DFT results

Task: estimate the r2SCAN result for Lu substituting for Ta in TaMoN (P4/nmm) (1 in 8).
Answer: density of states N(E) averaged over approximately EF ± 0.4 eV 0.246 states/eV per atom

Q: What does r2SCAN+rVV10 give for O substituting for S (site 4 of 5) in Mo2Re2S5Te3 (Pm) (1 in 10)?
A: The density of states N(E) averaged over approximately EF ± 0.4 eV is 0.418 states/eV per atom.

Q: What does AM05 give for neutral Cu on the Pd site (Cu_Pd) (site 2 of 7) in Pd14CuBi (Amm2) (32-site supercell)?
A: The density of states N(E) averaged over approximately EF ± 0.4 eV is 1.291 states/eV per atom.

Task: estimate the MS-B86bl result for Hf2ZrTaSi2 (Fmm2).
Answer: density of states N(E) averaged over approximately EF ± 0.4 eV 0.431 states/eV per atom